PBEsol predicts that an O substitutional on Sb in AlSb (defect charge +1, O relaxes away from the ideal site) has an on-site force constant of O along the softest direction of 2.2 eV/Å², an on-site IFC of O (intermediate axis) of 6.1 eV/Å² and an on-site force constant of O along the stiffest direction of 30.8 eV/Å².